First-principles data

[rev-vdW-DF2] elementary step CH3OH* → CH3O* + H* on Ir(211) precovered with 1.6 cyclopentadienyl groups per nm², 1.82 nm² of surface per periodic cell: O-H bond length in the transition state (breaking bond) = 1.37 Å, magnitude of the imaginary vibrational wavenumber at the saddle point, slab kept rigid = 1065 1/cm, net charge on the adsorbate at the saddle point (Bader partitioning) = -0.20 e, zero-point energy correction to the forward activation energy = -0.20 eV